1. β-Si₃N₄, magnesium dopant on a silicon site next to a hafnium dopant on a silicon site, charge 0, C1 symmetry, atom: the defect's Mg, with 4 N as neighbours: r2SCAN meta-GGA ω_E (stiffest axis, all other atoms clamped) 525 1/cm, Einstein wavenumber along the intermediate principal axis (all other atoms fixed) 460 1/cm, Einstein wavenumber along the softest principal axis (all other atoms fixed) 347 1/cm
2. reaction TaCp(CO)4(g) + 2 SiH3N(CH3)2(g) → TaSi2(s) + 2 CH3NCH2(g) + 5/3 CH3CCH(g) + 4 CO(g) + 19/6 H2(g): ωB97M-V with measured sublimation enthalpies and rev-vdW-DF2's formation energy of the solid (remark: this method missed its lab check) ΔH_298K for the reaction 5.04 eV
3. the gas-phase ligand exchange TaF5 + AlH3 → TaHF4 + AlH2F: ωB97M-V//ωB97X-D3(BJ) (remark: not checked against measurements) H(products) − H(reactants) at 298 K -17.8 kJ/mol, Gibbs free energy of reaction at 100 °C and 1 bar -26.7 kJ/mol, Gibbs free energy of reaction at 200 °C and 1 bar -29.2 kJ/mol, Gibbs free energy of reaction at 300 °C and 1 bar -31.7 kJ/mol, Gibbs free energy of reaction at 400 °C and 1 bar -34.1 kJ/mol
4. the aqueous cleavage of the Si-N bond of Si(OSi(OH)3)(OH)2-NHSiH3 (a cluster model of nitride with silica on it) by water, 3 further explicit waters, in pure water, associative path: LC-ωPBE-D3(BJ)/SMD//B3LYP-D4 (remark: this method missed its lab check) free energy of the pre-reaction complex with respect to the isolated reactants at 25 °C 5.5 kJ/mol, Gibbs free energy of the first transition state (Si-O bond formation) relative to the separated reactants at 25 °C 76.6 kJ/mol, Gibbs free energy of the first intermediate (adduct) relative to the separated reactants at 25 °C 65.6 kJ/mol, Gibbs free energy change from the separated reactants to the second intermediate, an adduct, at 25 °C 19.9 kJ/mol, Gibbs free energy of TS3 (Si-N bond cleavage) relative to the separated reactants at 25 °C 26.1 kJ/mol, ΔG of the product complex vs. separated reactants (25 °C) -22.4 kJ/mol
5. MgO (Fm-3m), in shear on (001) along [100], other stresses relaxed: r2SCAN meta-GGA normal strain ε_n across the shear plane at γ = 21% 5.6 %, normal strain ε_n across the shear plane at γ = 24.5% 9.2 %, normal strain ε_n across the shear plane at γ = 26.2% 11.5 %, normal strain ε_n across the shear plane at γ = 28% 14.1 %
6. chlorinated monoclinic HfO2(-111), with 9.2 Cl per nm², top Hf atom (originally bonded to 4 O and 3 Cl) carrying 2 dmae (the surface has 2 Cl fewer; dmae = 2-dimethylaminoethoxide), 1.31 nm² cell: r2SCAN+rVV10 (remark: includes the strain of a crowded layer) Hf Bader charge 2.59 e, total ligand charge by Bader partitioning -1.14 e, outward displacement of the Hf atom 2.73 Å, length of the shortest bond between Hf and a surface atom 2.09 Å, number of unbroken bonds between the Hf atom and the surface 2
7. 4H-SiC, vacancy on the silicon sublattice next to an arsenic dopant on a silicon site, 4H polytype, q = -1, S = 1, Si(k)–Si(k) sites, near-C1 symmetry: r2SCAN on HSE06 geometries N↑ − N↓ summed over all As atoms 0.00 electrons, N↑ − N↓ summed over all C atoms 1.91 electrons, N↑ − N↓ summed over all Si atoms 0.09 electrons
8. Cu 4-atom cluster on dimerized Si(100)-(2×1) carrying a single H on every dimer atom, unreacted with the surface: r2SCAN+rVV10 (remark: this method missed its lab check; an atom lies within the surface; rests on an intact structure that is metastable against reacting with the surface; the flat form isn't level) energy of the heaped or upright form less the flat-lying form 0.18 eV
9. CH₃NC(CH₃)NCH₂O* + O* → CH₃NC(CH₃)NCHO* + OH* step on the (111) surface of Cu: RPBE//rev-vdW-DF2 (remark: not checked against measurements) reaction energy for separately adsorbed reactants and products -1.06 eV
10. Mo(110) slab with a p(2×1) array of O adatoms in threefold-coordinated hollows (½ monolayer), C atom (bonded to 2 H, C and Al, and to Mo of the surface) of intact adsorbed AlEt3, adsorption density 0.89 nm⁻²: r2SCAN on r2SCAN+rVV10 geometries (remark: at best metastable, as a reacted form is lower) Bader charge on C in the ground state -0.64 e, net Bader charge of the core-ionized carbon atom, core-hole charge included -1.31 e, screening electrons gained by the adsorbate with the core hole (Bader count, which overstates charge transfer) 0.52
11. gas-phase dissociative ionization e⁻ + GaCl(OEt) → GaCl⁺ + OEt + 2 e⁻: r2SCAN-D4//ωB97X-D3(BJ) (remark: not checked against measurements; a structure keeps a stray imaginary mode) reaction threshold energy from thermochemistry at 0 K 11.33 eV
12. bare (010) surface of NiSi (space group Pnma, b < a and b < c), surface Ni atom (bonded to H and 4 Si; 0.1 Å above the adsorbate-free surface's top heavy atom) beside intact adsorbed SiH3Cl, adsorption density 0.89 nm⁻²: r2SCAN on r2SCAN+rVV10 geometries (remark: the thin slab distorts; the surface is metastable, as it has a lower form; partly dissociated, with a bond stretched by over 18%; at best metastable, as a reacted form is lower) Bader charge on Ni in the ground state -0.38 e, net Bader charge of the core-ionized nickel atom, core-hole charge included 0.00 e